Computed values

[r2SCAN + Kubo-Greenwood on PBEsol geometries] nickel monoaluminide (Pm-3m), randomly placed Ag atoms on Al sites, c = 11.8/100 per lattice site, or 24% relative to Al sites only, static ions, directional average: ρ_res = 16.4 μΩ cm, residual resistivity per unit defect concentration = 1.4 μΩ cm per % of sites